First-principles data

r2SCAN meta-GGA predicts that the (0001) surface plane of Ti₇Al (#187) has a surface energy of 2.1 J m⁻². r2SCAN+rVV10 gives the (02-21) surface plane of Li₇MgCu₄Ge₃Si (#160) a surface energy of 0.9 J m⁻².